Computed values

formula; symmetry; system; functional; workfunction [eV]; lab value
LiSbSe2; P4/nmm; sheet, 2 layers; PBE+D3; 4.80; -
WC-type CTa(11-20) slab; -; 4.5 Å film; PBE; 4.17; CTa (Fm-3m): work function 3.8 eV